Computed values

Formula, Space group, Case, Method, Remark, Result
NaCu₄S₄, "P-3m1, #164", -, PBEsol, -, energy of formation -0.41 eV per atom
T′-phase La₂CuO₄, -, -, PBE, doubtful, density of states within about 0.2 eV of the Fermi level 0.120 states/eV per atom
monoclinic ZrO₂(001), "P2₁/c, #14", thickness t = 5.2 Å, LDA, -, ionization potential 7.43 eV
Ge₃C(10-10), "P6₃mc, #186", thickness t = 12.5 Å, r²SCAN+rVV10, -, density of states within about 0.2 eV of the Fermi level 0.243 states/eV per atom
Mg3Cd, -, "(111) film, about 8 Å thick, with Bi for the outermost Cd", PBE+D3, doubtful, density of states within about 0.2 eV of the Fermi level 0.337 states/eV per atom
Ag₁₀NiPdSn₄, "Fmm2, #42", -, LDA, -, energy of formation -0.04 eV per atom
Ta2WCo9, R3m, -, PBEsol, -, density of states within about 0.4 eV of the Fermi level 0.973 states/eV per atom
orthorhombic AgF₂, -, "free-standing 2D crystal, 2 ML", PBE+D3(BJ), -, cleavage energy 0.54 J/m²
rock salt ZrN(001), "Fm-3m, #225", thickness t = 6.8 Å, optB88-vdW, -, density of states within about 0.2 eV of the Fermi level 0.324 states/eV per atom
InYAl₂N₄, "P-42m, #111", -, PBE0@PBE, -, computed widest gap near the Fermi level 3.149 eV; computed gap between filled and empty levels 3.149 eV
W3Re, Immm, "(010) surface, 4.4 Å film", LDA, -, work function 4.88 eV
Ta₂F, "Fmmm, #69", "Se-for-F substitution (Se_F), sublattice concentration 1/12", rev-vdW-DF2, -, density of states within about 0.4 eV of the Fermi level 0.680 states/eV per atom